DFT results

orthorhombic Al2 Ta1 (Pnma), neutral O in an interstitial position (O_i), 24-site supercell; HISS; density of electronic states g(E) within roughly 0.4 eV on either side of the Fermi level 0.287 states/eV per atom
Ag1 Ti1 Zr1, thin (101)-oriented layer, thickness ≈ 10 Å, Zn substituted for the outermost Ag; optB88-vdW; electron work function 3.35 eV
tetragonal Cu1 Ni5 Te8 (I-4m2); BLYP; density of electronic states g(E) within roughly 0.4 eV on either side of the Fermi level 0.640 states/eV per atom
Mn3Al9Si (P63/mmc), Mo substituting for Mn, 1 in 6; SOGGA (remark: doubtful: the moment doesn't fit the electron count, so bands are partly filled on this k-mesh); theoretical HOMO-LUMO energy gap ΔEHL 0.000 eV
Fe4Ni (R-3m), (10-11) surface, 8.4 Å film; PBEsol; density of electronic states g(E) within roughly 0.2 eV on either side of the Fermi level 1.113 states/eV per atom; spin polarization near the Fermi level -44.90 %; largest local magnetic moment (spin contribution) 2.789 μ_B
monoclinic ordered Cs2S0.5Te0.25Se0.25 (C2/m); PBEsol (remark: doubtful: it relaxed to a cell whose proportions differ from the given one's by over 8%); conduction-band effective mass 0.33 m_e
paramontroseite vanadium(IV) oxide; PBEsol; density of electronic states g(E) within roughly 0.4 eV on either side of the Fermi level 0.511 states/eV per atom; spin polarization near the Fermi level 86.42 %; largest local magnetic moment (spin contribution) 0.839 μ_B
Ta4W4Mo3 (C2/m); PBEsol; Debye temperature from elastic wave velocities 342.5 K
orthorhombic Ge3 Mn2 Pd1 Sc3 (Amm2); r2SCAN (remark: not the ground state; doubtful); bulk modulus 101 GPa
orthorhombic Co1 Zn4 Zr1 (Pmma); r2SCAN+rVV10; ΔEf -0.19 eV/atom
trigonal ordered Hf0.5Zr0.5Sb0.5As0.5 (P-3m1); rev-vdW-DF2; density of electronic states g(E) within roughly 0.2 eV on either side of the Fermi level 0.263 states/eV per atom
Sc3ZrO (Pm-3m), neutral Sc-on-Zr antisite, 35-atom cell, from the pure elements; PBEsol; ΔEf -0.10 eV
KN3 (R-3m), (11-20) surface, 4.1 Å film; HSE06; theoretical smallest direct gap 5.085 eV
orthorhombic Sc3 Se1 (Pnma), La-for-Sc substitution (LaSc) (14-fold site), 1-in-24 replacement; rMS-RPBEl; density of electronic states g(E) within roughly 0.4 eV on either side of the Fermi level 0.974 states/eV per atom
orthorhombic AlVO4 (aluminium orthovanadate) (Cmcm), (110) slab, 4.5 Å thick film; PBEsol; surface energy σ 0.63 J/m2
In3Al5PAs7 (Cm), Ge substituting for Al (site 2 of 5), 1 in 15; MACE-MPA-0 (machine-learned potential); ΔE_sub 1.30 eV
hexagonal In1 Mg2 Ru1 (P63/mmc), Sn-for-In substitution (SnIn), 1-in-8 replacement; PBEsol+DMFT; largest long-lived d-shell local moment in the paramagnetic state 0.101 μ_B; largest equal-time local magnetic moment of any d shell 1.345 μ_B
monoclinic B2 Ba2 Mn1 O6(100) (C2/m), 12.5 Å thick film; r2SCAN+rVV10 (remark: not the ground state); ionization energy 2.72 eV
CrB (chromium monoboride), thin (100)-oriented layer, thickness ≈ 9 Å, Mo substituted for the outermost Cr; PBEsol; density of electronic states g(E) within roughly 0.2 eV on either side of the Fermi level 0.702 states/eV per atom
MgZnSe2 (Pmn21), (100) surface, 4.1 Å film; HSE06; mean nearest-neighbour distance 2.414 Å; slab thickness between the outermost nuclei 2.381 Å; separation of the closest pair of atoms 2.379 Å
trigonal Pt3 Se6 Ta1 Te2 (P3m1), neutral Te on the Pt site (TePt) (site 3 of 3), 36-site supercell; LDA; density of electronic states g(E) within roughly 0.4 eV on either side of the Fermi level 0.407 states/eV per atom
Sr2Rh4InAs3 (C222); HISS; density of electronic states g(E) within roughly 0.4 eV on either side of the Fermi level 0.354 states/eV per atom
NaMoF6 (Fm-3m), (001) surface, 4.2 Å film; HSE06; largest local magnetic moment (spin contribution) 0.600 μ_B
orthorhombic Cu1 I1 Mg1 P1 (Pmm2); LDA; density of electronic states g(E) within roughly 0.4 eV on either side of the Fermi level 0.465 states/eV per atom
Ir8 Mg1, thin (110)-oriented layer, around 12 Å thick, {100} surface in the parent cubic setting, substitutional Pt on the outermost Ir sites; HSE06; density of electronic states g(E) within roughly 0.2 eV on either side of the Fermi level 0.822 states/eV per atom
tetragonal C1 Sc5 Se4 (I4/m), S-for-Se substitution (SSe), 1-in-12 replacement; PBEsol; ΔE_sub -0.61 eV
LaCuZnGa2 (I-4m2), (100) surface, 8.5 Å film; r2SCAN; theoretical band gap 0.00 eV
BaCa3Sr2Fe2O12 (P-4); MS-PBEl (remark: doubtful: it includes the strain energy of another functional's geometry); ΔEf -1.97 eV/atom
trigonal P1 Pd6 Sn2 (P31m); r2SCAN; lattice parameter along the a axis 6.969 Å; lattice constant c 3.443 Å
BaSr2CaTe4 (P2/m), Se substituting for Te (next to 1 Ba, 2 Ca and 3 Sr), 1 in 16; DD-r2SCANH; theoretical largest gap near EF 2.899 eV; theoretical HOMO-LUMO energy gap ΔEHL 2.899 eV
orthorhombic Ga3 Pd1(100) (Cmcm), 8.5 Å thick film; r2SCAN; surface energy σ 0.89 J/m2
monoclinic Al1 Ga1 N1 Sb1(010) (Cc), 7.5 Å thick film; HSE06; theoretical band gap 1.17 eV